Relaxed structures from a DFT study of the aqueous cleavage of the Sc-O bond of Sc(OH)F(H2O)-OSc(OH)2(H2O) (a cluster model of Sc2O3) by F⁻; 3 further explicit waters

They can include metastable forms and fragments. Learned potentials proposed many of the starting structures.

A reactant or product on its own (1 F, 7 H, 6 O and 2 Sc atoms, singlet), relaxed in B3LYP-D4 in a continuum of water:
16
pbc="F F F"
O -1.455 2.824 -0.088
Sc -0.22 1.371 0.336
O -1.035 0.021 1.586
O 1.616 2.21 1.146
O 0.306 0.312 -1.159
Sc 0.035 -1.542 -1.568
O 1.694 -2.57 -1.762
O -1.013 -2.118 0.209
F -1.099 -1.784 -3.119
H -1.79 3.113 -0.947
H -1.796 0.209 2.152
H 2.426 1.677 1.221
H 1.617 2.823 1.9
H 2.58 -2.3 -1.484
H -0.786 -2.918 0.708
H -1.08 -1.328 0.87
